Simulation summary

| Formula | Space group | Case | experimental value | Functional | Remark | CBM depth below vacuum [eV] |
|---|---|---|---|---|---|---|
| monoclinic hafnium(IV) oxide (001) | P21/c | 7.9 Å thick layer | HfO2 (phase not stated): electron affinity 2.7 eV | HSE06@PBE | - | 2.36 |
| In2GaSe3 | - | sheet | - | GGA-PBEsol | - | 4.27 |
| PbSnBr6 | R3 | sheet, 2 layers | - | LDA | doubtful | 5.43 |
| tetragonal silver gallium disulfide (110) | - | 10.2 Å thick layer | - | r2SCAN+D4 | - | 4.07 |
| RuTiTe (110) | F-43m | 10.7 Å thick layer | - | r²SCAN | - | 3.70 |
| Al2Ge2O7 | C2/c | (001) surface, 13.7 Å film | - | GGA-PBE | - | 4.44 |
| zinc-blende cadmium monosulfide (110) | - | 10.3 Å thick layer | CdS (P63mc): electron affinity 4.5 eV | GGA-PBE | - | 4.33 |
| AlGaInAs3 (010) | Imm2 | 6.2 Å thick layer | - | HSE06@PBE | - | 4.58 |
| ordered AlP0.6As0.4 (100) | Imm2 | 7.9 Å thick layer | - | r²SCAN | - | 4.17 |
| GaBSb2 (11-20) | R3m | 8.0 Å thick layer | - | LDA | - | 4.59 |
| zircon-type calcium chromate(VI) | - | (110) slab, 7.8 Å thick layer | - | GGA-PBE | doubtful | 5.19 |
| ScTaO4 | Cmmm | (100) surface, 6.7 Å film | - | GGA-PBE | - | 5.60 |